Crystal & Space group & Functional & Remark & Bulk modulus divided by modulus of rigidity & Longitudinal acoustic velocity [km s⁻¹] & Transverse wave speed c$_T$ [km s⁻¹] & Debye-averaged speed of sound [km s⁻¹] & Debye temperature T$_D$ [K] & Minimum lattice thermal conductivity κ$_{min}$ [W/(m·K)] \\
\hline
Co$_3$Ir$_5$ & Cmmm & r2SCAN & metallic, and in good metals electrons carry most of the heat & 1.75 & 5.25 & 2.99 & 3.32 & 419 & 1.1 \\